Ni2Al3 in P-3m1, no. 164, one Ar atom captured by the Al monovacancy, lowest inequivalent Al site, Ar nearest neighbours: 5 Al, 2 Ni, host Ni off its lattice sites | RPBE on rescaled r2SCAN geometries (remark: not checked against measurements; includes the vacancy's move to another kind of site) | binding energy of interstitial argon to the vacancy excluding ZPE (positive for attraction) 3.12 eV | trapping energy of interstitial argon at the vacancy (positive if trapping is favourable, including r2SCAN zero-point energy) 3.13 eV
Mo3Al in Pm-3n, no. 223, one Ar atom captured by the Mo monovacancy, Ar adjacent to 6 Mo and 4 Al | RPBE on rescaled r2SCAN geometries (remark: not checked against measurements) | binding energy of interstitial argon to the vacancy excluding ZPE (positive for attraction) 6.30 eV | trapping energy of interstitial argon at the vacancy (positive if trapping is favourable, including r2SCAN zero-point energy) 6.33 eV
PtAl2 in Fm-3m, Ar trapped at a vacancy of Al, Ar next to 4 Pt and 6 Al | RPBE on rescaled r2SCAN geometries (remark: not checked against measurements; the lowest interstitial has a host atom off its site, which may take a high barrier to reach; in the undisturbed crystal it would dissolve less, bind to vacancies much more strongly and perhaps move faster) | binding energy of interstitial argon to the vacancy excluding ZPE (positive for attraction) 1.04 eV | trapping energy of interstitial argon at the vacancy (positive if trapping is favourable, including r2SCAN zero-point energy) 1.04 eV